With r2SCAN+SOC, we obtain for LaOs2 [P63/mmc] (cell and coordinates from the r²SCAN meta-GGA) a ρλ along the a axis at constant λ of 14.7 ×10⁻¹⁶ Ω m², a ρ₀λ product along c (constant mean free path approximation) of 14.2 ×10⁻¹⁶ Ω m² and a ratio λ/⟨σ⟩ of mean free path to direction-averaged conductivity (constant λ) of 14.5 ×10⁻¹⁶ Ω m².